First-principles data

We ran DFT-r2SCAN on Li3NdBi2S6 (space group C2/m) and found that its electron effective mass mn* (density of states) is 1.2 m_e, its conduction band effective density of states Nc at 300 K is 3.2e+19 per cm³, its energy separation to the next conduction band is 0.50 eV, its effective hole mass is 0.53 m_e, its hole density-of-states effective mass is 0.72 m_e and its VB effective density of states at 300 K is 1.5e+19 per cm³.
When monoclinic Bi₄MgS₇ (space group #8) is calculated with r2SCAN+rVV10, the electron effective mass mn* (density of states) is 0.52 m_e, the conduction band effective density of states Nc at 300 K is 9.4e+18 per cm³, the energy separation to the next conduction band is 0.16 eV, the effective hole mass is 0.56 m_e, the hole density-of-states effective mass is 0.93 m_e and the VB effective density of states at 300 K is 2.3e+19 per cm³.
When MgGe(SO4)3 (space group R3c) is calculated with DFT-r2SCAN, the electron effective mass mn* (density of states) is 0.46 m_e, the conduction band effective density of states Nc at 300 K is 7.9e+18 per cm³, the energy separation to the next conduction band is 2.97 eV, the effective hole mass is 9.7 m_e, the hole density-of-states effective mass is 13 m_e and the VB effective density of states at 300 K is 1.1e+21 per cm³.
We ran DFT-r2SCAN on tetragonal NaNpO₈W₂ (space group #82) and found that its electron effective mass mn* (density of states) is 2.3 m_e, its conduction band effective density of states Nc at 300 K is 8.7e+19 per cm³, its energy separation to the next conduction band of the same spin is 0.11 eV, its effective hole mass is 25 m_e, its hole density-of-states effective mass is 16 m_e and its VB effective density of states at 300 K is 1.7e+21 per cm³.